DFT results

formula, space group, case, functional, remark, result, expt.
tetragonal Ta₂Ni₃, "P4/nmm, no. 129", "(110) slab, 8.9 Å thick film", r2SCAN, -, DOS near EF (about ±0.2 eV) 0.578 states/eV per atom, -
orthorhombic Mg₂CdS₂Se, "Cmc2₁, no. 36", -, mTASK, -, average electron effective mass 0.38 m_0, -
CdCr2SnO6, R3, "Ga substituting for Cd, 1 in 4", HSE06, "doubtful: the moment doesn't fit the electron count, so bands are partly filled on this k-mesh", computed maximum bandgap in the neighbourhood of the Fermi energy 3.240 eV; computed energy gap between occupied and unoccupied states 0.000 eV; total magnetic moment per cell 24.75 Bohr magnetons; largest on-site spin moment 3.024 Bohr magnetons, -
tetragonal InGa₄P₂As₃, "I4̄m2, no. 119", -, PBEsol, -, mean atomic volume 22.6 Å3/atom, -
OII-HfO₂, -, "Co replacing Hf (Co_Hf), 25% Co substitution", HSE06, "doubtful: the cells may be in different spin or electronic states, so their differences needn't come from the stated change", computed maximum bandgap in the neighbourhood of the Fermi energy 1.262 eV; computed energy gap between occupied and unoccupied states 1.181 eV, undoped HfO2 (phase not stated): band gap = 5.8 eV (approximate value)
monoclinic Co₂PtCu₂, "C2/m, no. 12", -, r2SCAN, doubtful: the cell's symmetry or starting geometry may have kept it from a lower structure, DOS near EF (about ±0.4 eV) 0.763 states/eV per atom; DOS spin polarization near EF -57.98 %; largest on-site spin moment 1.993 Bohr magnetons, -
tetragonal Zn₂PBr, "I4̄2d, no. 122", -, LDA, -, computed maximum bandgap in the neighbourhood of the Fermi energy 1.615 eV; computed energy gap between occupied and unoccupied states 1.615 eV, -
tetragonal VCu₂, "I4/mmm, no. 139", "(110) slab, 8.8 Å thick film", AM05, doubtful: it includes the strain energy of another functional's geometry, surface energy per unit area 2.47 J/m², -
WMo3Se6Te2, Imm2, "neutral Se vacancy (site 2 of 3), 24-atom cell, from the pure elements", MS0, doubtful: it includes the strain energy of another functional's geometry, energy of formation 3.12 eV, -
cubic NaAg₃S₂, "Fd3̄m, no. 227", "Au replacing Ag (Au_Ag), 1 of 12 replaced", r2SCAN, -, substitution energy E_sub 0.10 eV, -
InAl2NP2, I-4m2, -, PBEsol, without LO-TO splitting, top zone-centre optical mode 483 cm⁻¹, -
Sr2RuZnO6, I4/m, "neutral Zn vacancy, 40-atom cell, from the pure elements", PBEsol, -, energy of formation 3.69 eV, -
monoclinic Ge₃Si₇C₂, "Cm, no. 8", "neutral Si-site vacancy (V_Si) (site 4 of 7), 36-site supercell, all Δμ = 0 relative to the elemental phases", PET-OMat-S (machine-learned potential), -, energy of formation 2.62 eV, -
La6CoZn2, P-62m, "neutral Co interstitial, 27-atom cell", BEEF-vdW, -, DOS near EF (about ±0.4 eV) 1.195 states/eV per atom, -
orthorhombic V₃Al, "Cmmm, no. 65", -, HSE06, -, computed band-gap energy 0.00 eV, "V3Al (phase not stated): band gap = 0 eV (a metal, no gap)"
tetragonal MgAu₂Bi, "P4/mmm, no. 123", "(110) slab, 7.3 Å thick film", HSE06, doubtful: it includes the strain energy of another functional's geometry, surface energy per unit area 0.56 J/m², -
rhombohedral MgHfAs₂, "R3m, no. 160", "(112̄0) slab, 7.6 Å thick film", r2SCAN, -, ionisation energy 4.44 eV, -
Zr4Sn2CN, P-3m1, -, PBEsol, -, incompressibility 146 GPa, -
tetragonal Hf₂Pt₃Pd, "P4mm, no. 99", -, PET-MAD-S 1.6 (machine-learned potential), -, mean atomic volume 17.1 Å3/atom, -
orthorhombic Ca₂SiS₄, "Fddd, no. 70", "Y replacing Ca (Y_Ca), 1 of 8 replaced", PBEsol, doubtful, computed maximum bandgap in the neighbourhood of the Fermi energy 2.190 eV, -
orthorhombic GeSbTe, "Pnna, no. 52", "2D sheet, layer count 2", rev-vdW-DF2, doubtful, hole effective mass (harmonic mean over directions) 0.900 m_0, -
Ba2SrMg, P4mm, "neutral Ba vacancy (13-fold site), 32-atom cell", r²SCAN+D3(BJ), -, DOS near EF (about ±0.4 eV) 1.313 states/eV per atom, -
YZn2Ga, P63/mmc, "(10-10) surface, 11.1 Å film", PBEsol, -, computed band-gap energy 0.00 eV, -
Hf2V3Co, R-3m, -, r2SCAN, -, unit-cell parameter a 5.096 Å; lattice parameter c 12.35 Å, -
rhombohedral Ca₂AsI, "R3̄m, no. 166", "(112̄0) slab, 10.8 Å thick film", HSE06, -, ionisation energy 4.18 eV, -
NbGe2, P6422, -, PBEsol, -, incompressibility 159 GPa, -
triclinic In₃Al₃P₂Sb₄, "P1, no. 1", "neutral Al-on-In antisite (Al_In) (next to 4 Sb), 24-site supercell, all Δμ = 0 relative to the elemental phases", LDA, doubtful: it includes the strain energy of another functional's geometry, energy of formation -0.24 eV, -
Bi3SeS3, P21/m, -, r2SCAN, doubtful, DOS near EF (about ±0.4 eV) 0.245 states/eV per atom, -
MgHfZn2, Fm-3m, "Cd substituting for Mg, 1 in 8", r²SCAN+SOC, -, substitution energy E_sub 0.44 eV, -
trigonal Cd₆Se₅Te, "P31m, no. 157", "(101̄0) slab, 13.1 Å thick film", PBEsol, -, computed band-gap energy 1.26 eV, -
tetragonal La₂Au₄Al₃Si, "P4̄m2, no. 115", "Pd replacing Au (Pd_Au) (site 1 of 3), 1 of 16 replaced", WC, doubtful: it includes the strain energy of another functional's geometry, substitution energy E_sub -0.19 eV, -
orthorhombic Pb₅Se₃Te₂, "Immm, no. 71", -, HISS+SOC, -, computed minimum direct band gap 0.180 eV, -